Computed values

r2SCAN predicts that trigonal Ga₃AlN₄ (P3m1) has an orientationally averaged effective hole mass (harmonic average) of 0.657 m_e. r2SCAN predicts that trigonal Ba₃SrNb₂O₉ (P-3m1) (under +2.25% shear between [0001] and [11-20]) (remark: doubtful) has an orientationally averaged effective hole mass (harmonic average) of 1.905 m_e. r2SCAN gives Pb2STe (R3m) (-1% biaxial strain in the (0001) plane) an orientationally averaged effective hole mass (harmonic average) of 0.151 m_e, a strain energy of 1.440 meV per atom and a direction-averaged in-plane stress σ_ip (positive for tension) of -0.744 GPa. LDA predicts that triclinic C₂₈H₁₄F₂N₄ (P-1) (remark: doubtful: the gap is so narrow that the bands may be inverted) has an orientationally averaged effective hole mass (harmonic average) of 0.582 m_e. SCAN+rVV10 gives monoclinic Mg₂CdZnTe₄ (C2) an orientationally averaged effective hole mass (harmonic average) of 0.323 m_e. AM05 predicts that monoclinic CsH₃Cd₂S₂O₁₀ (C2/m) has an orientationally averaged effective hole mass (harmonic average) of 2.422 m_e. AK13 predicts that CsNa2Cl3 (P-3m1) has an orientationally averaged effective hole mass (harmonic average) of 2.350 m_e. r2SCAN+D4 predicts that triclinic C₁₈H₄Cl₄As₄S₄ (P-1) (uniaxial [001] strain of +3%) (remark: doubtful) has an orientationally averaged effective hole mass (harmonic average) of 2.482 m_e. PBEsol gives triclinic CdAuF₅ (P-1) (biaxially strained by -2.25% in the (001) plane, cell otherwise fixed) an orientationally averaged effective hole mass (harmonic average) of 1.850 m_e, a strain energy of 4.342 meV per atom and a direction-averaged in-plane stress σ_ip (positive for tension) of -1.990 GPa. LDA gives 1T-SnSe2 (P-3m1) (+0.75% biaxial strain in the (10-10) plane) (remark: doubtful) an orientationally averaged effective hole mass (harmonic average) of 0.421 m_e. mBJ predicts that orthorhombic MnGeO₂ (Cmc2₁) (remark: doubtful) has an orientationally averaged effective hole mass (harmonic average) of 2.437 m_e. rSCAN predicts that orthorhombic CuHS (Aem2) has an orientationally averaged effective hole mass (harmonic average) of 0.577 m_e. r2SCAN+rVV10 predicts that SrSnS2 (Amm2) has an orientationally averaged effective hole mass (harmonic average) of 0.239 m_e. r2SCAN gives orthorhombic B₄BiAsSb₂ (Amm2) an orientationally averaged effective hole mass (harmonic average) of 0.183 m_e. r2SCAN predicts that Pb2SiTeSe3 (P21/m) (remark: doubtful) has an orientationally averaged effective hole mass (harmonic average) of 1.463 m_e. rev-vdW-DF2 gives C10H8Br2Cl2P2Pt (P-1) (remark: doubtful) an orientationally averaged effective hole mass (harmonic average) of 5.644 m_e. r2SCAN predicts that monoclinic Cd₅BeS₅Se (Cm) has an orientationally averaged effective hole mass (harmonic average) of 0.472 m_e. r2SCAN predicts that rhombohedral BaZnC₂O₆ (R-3m) has an orientationally averaged effective hole mass (harmonic average) of 1.798 m_e. PBEsol gives trigonal Mg₃Pb₃Se₅Te (P3m1) an orientationally averaged effective hole mass (harmonic average) of 0.855 m_e. PBEsol gives tetragonal Hf₂SnGeO₈ (I-4m2) (under +0.75% shear between [110] and [001]) (remark: doubtful) an orientationally averaged effective hole mass (harmonic average) of 1.602 m_e. PBEsol+D3(BJ) predicts that monoclinic Si₃CSe₈ (C2) has an orientationally averaged effective hole mass (harmonic average) of 1.081 m_e. PBEsol predicts that monoclinic ZnMg₄Se₂Te₃ (C2/m) (remark: doubtful) has an orientationally averaged effective hole mass (harmonic average) of 0.498 m_e. LAK predicts that monoclinic Ge₂SnSSe₂ (C2) (C2-ordered, unlike-pair fraction 56%) (remark: doubtful) has an orientationally averaged effective hole mass (harmonic average) of 0.137 m_e. r2SCAN+D3(BJ) predicts that TeI4 (I41/amd) (+2.4% biaxial strain in the (001) plane) has an orientationally averaged effective hole mass (harmonic average) of 1.219 m_e, a strain energy of 2.479 meV per atom and a direction-averaged in-plane stress σ_ip (positive for tension) of 0.362 GPa.